Computed values

With RPBE-D3//r2SCAN+rVV10, we obtain for atomic O adsorbed on α-cristobalite SiO2(101) with 4.9 single silanols per nm² (coverage 0.61 per nm², reacted: O2H (with OH from the surface, on Si)) (remark: the same calculation in r2SCAN+rVV10 missed its lab check; other products may be lower) an energy of reactive adsorption from the gas phase, negative for exothermic adsorption of -1.83 eV.
With r2SCAN+rVV10, we obtain for WCl₆ adsorbate on a clean NiAl(110) substrate (coverage 1.08 per nm², reacted: split into WCl4 (on Al and Ni) and 2 × Cl (on Al and Ni), 2 W-Cl bonds opened) (remark: this method missed its lab check; other products may be lower) an energy of reactive adsorption from the gas phase, negative for exothermic adsorption of -3.71 eV.
With vdW-DF2, we obtain for GaCl₃ adsorbed on the Ru(0001)(2×2)-O surface with O in hcp hollows at 1/4 ML (coverage 0.99 per nm², reacted: split into GaCl (on Ru) and 2 × Cl (on Ru), 2 Ga-Cl bonds opened) (remark: not checked against measurements; counts from the monomer, though the vapour can be largely dimers; other products may be lower) an energy of reactive adsorption from the gas phase, negative for exothermic adsorption of -1.66 eV.
Calculations on SiCl₄(ads) on a-HfO₂, OH site density 6.7 /nm² (coverage 0.84 per nm², reacted: split into SiCl3 (on O) and Cl (on Hf), 1 Si-Cl bond opened) with rev-vdW-DF2//r2SCAN+rVV10 (remark: not checked against measurements; one small patch, and a learned potential made the glass; other products may be lower) yield an energy of reactive adsorption from the gas phase, negative for exothermic adsorption of -1.70 eV.
Calculations on Ti(OiPr)4 adsorbed on bare monoclinic ZrO2(-111) (coverage 0.56 per nm², reacted: split into TiC9H21O3 (on O and Zr) and C3H7O (on Zr), 1 Ti-O bond opened) with rev-vdW-DF2//r2SCAN+rVV10 (remark: not checked against measurements; other products may be lower) yield an energy of reactive adsorption from the gas phase, negative for exothermic adsorption of -3.18 eV.
With rev-vdW-DF2//r2SCAN+rVV10, we obtain for the TiCl₄ + bare wurtzite ZnO(10-10) system (coverage 0.75 per nm², reacted: split into TiCl3 (on O and Zn) and Cl (on Zn), 1 Ti-Cl bond opened) (remark: not checked against measurements; other products may be lower) an energy of reactive adsorption from the gas phase, negative for exothermic adsorption of -2.95 eV.
With rev-vdW-DF2//r2SCAN+rVV10, we obtain for H2S adsorbed on fluorinated bixbyite Y2O3(111), with 3.1 bridging F per nm² (coverage 0.52 per nm², reacted: split into SH (on Y) and H (on O), 1 S-H bond opened) (remark: not checked against measurements; other products may be lower) an energy of reactive adsorption from the gas phase, negative for exothermic adsorption of -1.66 eV.
Calculations on NH on clean Ge(100)-p(2×2) with buckled dimers (coverage 0.78 per nm², reacted: its N on 2 Ge, inserted into a surface bond, and in the surface 1 Ge-Ge bond opened) with HSE06-D3//r2SCAN+rVV10 (remark: the same calculation in r2SCAN+rVV10 missed its lab check; other products may be lower) yield an energy of reactive adsorption from the gas phase, negative for exothermic adsorption of -3.84 eV.
Calculations on SiH2(NEt2)2 adsorbed on TiN(111), with a full layer of O in the places of the next N, and H on one O in three (coverage 0.62 per nm², reacted: SiC8H24N2 (with H2 from the surface, on O)) with rev-vdW-DF2 (remark: not checked against measurements; an idealized termination; other products may be lower) yield an energy of reactive adsorption from the gas phase, negative for exothermic adsorption of -1.94 eV.
With RPBE-D3//r2SCAN+rVV10, we obtain for TiBr₄ on clean Si(100)-p(2×2) with buckled dimers (coverage 0.85 per nm², reacted: split into TiBr3 (on Si) and Br (on Si), 1 Br-Ti bond opened) (remark: the same calculation in r2SCAN+rVV10 missed its lab check; other products may be lower) an energy of reactive adsorption from the gas phase, negative for exothermic adsorption of -2.06 eV.
With r2SCAN+rVV10, we obtain for Si(OEt)4 adsorbed on bare RuAl(110) (coverage 1.00 per nm², reacted: split into SiC6H15O3 (on Al and Ru) and C2H5O (on Al and Ru), 1 Si-O bond opened) (remark: this method missed its lab check; other products may be lower) an energy of reactive adsorption from the gas phase, negative for exothermic adsorption of -2.13 eV.
With r2SCAN+rVV10, we obtain for HCOOH adsorbed on bare MgO(100) (coverage 0.71 per nm², reacted: split into CHO2 (on Mg) and H (on O), 1 O-H bond opened) (remark: other products may be lower) an energy of reactive adsorption from the gas phase, negative for exothermic adsorption of -1.65 eV.
Calculations on Ti(NMe2)4 adsorbed on Mo(110), with half a layer of O in threefold hollows (2×1) (coverage 0.89 per nm², reacted: split into TiC6H18N3 (on Mo and O) and C2H6N (on Mo), 1 Ti-N bond opened) with r2SCAN+rVV10 (remark: not checked against measurements; other products may be lower) yield an energy of reactive adsorption from the gas phase, negative for exothermic adsorption of -3.03 eV.
With vdW-DF2, we obtain for adsorbed MoCl₅ on clean Pnma NiSi(010), with b the shortest cell edge (coverage 0.89 per nm², reacted: split into MoCl4 (on Ni and Si) and Cl (on Si), 1 Mo-Cl bond opened) (remark: not checked against measurements; the thin slab distorts; the surface is metastable, as it has a lower form; other products may be lower) an energy of reactive adsorption from the gas phase, negative for exothermic adsorption of -2.96 eV.
With rev-vdW-DF2, we obtain for COS/Cu(111), clean surface (coverage 1.14 per nm², reacted: split into CO (on Cu) and S (on Cu), 1 S-C bond opened) (remark: the same calculation in r2SCAN+rVV10 missed its lab check; other products may be lower) an energy of reactive adsorption from the gas phase, negative for exothermic adsorption of -1.60 eV.
Calculations on SiMe3(NMe2) adsorbed on bare cubic TaN(100), distorted (coverage 0.65 per nm², reacted: split into SiC3H9 (on N) and C2H6N (on Ta), 1 Si-N bond opened) with r2SCAN+rVV10 (remark: this method missed its lab check; the thin slab distorts; the surface is metastable, as it has a lower form; other products may be lower) yield an energy of reactive adsorption from the gas phase, negative for exothermic adsorption of -1.57 eV.